We ran DFT-r2SCAN on LaNiSi₂Zn (I4̄m2, No. 119) and found that its volume is 17.1 Å3/atom.
We ran DFT-r2SCAN on AlHfZn (Imma, No. 74) and found that its volume is 16.5 Å3/atom.